Calculated properties

isolated Zr⁰–Te⁰ atom pair, energies in the center-of-mass system, collision at zero impact parameter, lowest state found
functional: scalar-relativistic LDA
remark: not checked against measurements
distance of closest approach (at 1 eV): 1.923 Å
distance of closest approach (at 3 eV): 1.870 Å
distance of closest approach (at 10 eV): 1.736 Å
distance of closest approach (at 30 eV): 1.526 Å
distance of closest approach (at 100 eV): 1.229 Å
distance of closest approach (at 300 eV): 0.953 Å

gaseous Sb2, name: diantimony
functional: PBE0-D3(BJ)//ωB97X-D3(BJ)
remark: not checked against measurements
vertical ionization energy: 8.48 eV
adiabatic ionization energy: 8.29 eV
vertical electron affinity: 1.24 eV
adiabatic electron affinity: 1.42 eV
anion vertical detachment energy: 1.39 eV

the gas-phase reaction Mn(C5Me5)2 → Mn(C5Me5) + C5Me5
functional: a collision-limit estimate on ωB97M(2)//PBE0-D3(BJ)
remark: not checked against measurements; the functionals disagree widely; far from the other functionals
log10 of an upper bound on the high-pressure rate constant in s⁻¹ (200 °C): -25.6
log10 of an upper bound on the high-pressure rate constant in s⁻¹ (300 °C): -17.2
log10 of an upper bound on the high-pressure rate constant in s⁻¹ (400 °C): -11.4

isolated N⁰–Ge⁰ atom pair, pair energy minus the sum of the isolated-atom energies, lowest state found
functional: scalar-relativistic ωB97M-V
remark: not checked against measurements
interaction energy (0.4 Å apart): 889.0 eV
interaction energy (0.45 Å apart): 627.1 eV
interaction energy (0.5 Å apart): 452.5 eV
interaction energy (0.6 Å apart): 251.0 eV
interaction energy (0.7 Å apart): 148.6 eV
interaction energy (0.8 Å apart): 90.60 eV

zinc orthostannate (space group P4122), B substitutional on Zn, site 4a, first coordination shell 6 × O, average site–O distance 2.13 Å
functional: r2SCAN with HSE06 band edges + a hydrogenic model with r2SCAN's band mass
remark: the host's gap may be too narrow; this method missed its lab check
transition level above valence band (+1/0): 3.24 eV
transition level below conduction band (+1/0): 0.03 eV

gaseous ScH(OMe)2⁺, doublet, cation of: hydridodimethoxoscandium
functional: ωB97X-D3(BJ)
zero-point energy: 2.328 eV

aqueous half-reaction [Pd(OH)2(H2O)4]²⁺ + 2 e⁻ ⇌ [Pd(OH)2(H2O)2] + 2 H2O
functional: ωB97M-V/SMD//B3LYP-D4 with 12 explicit outer waters plus a DLPNO-CCSD(T) correction found without them
remark: the method's mean absolute error on like measurements is 0.09 V; a structure keeps a stray imaginary mode
standard reduction potential vs SHE: 1.40 V

cyclo-CCCHCHCH adsorbed on the Al/Rh-terminated RhAl(110) surface
functional: r2SCAN+rVV10//rev-vdW-DF2
remark: the same calculation in rev-vdW-DF2 missed its lab check
formation energy (against CH4(g) and H2(g)): 6.88 eV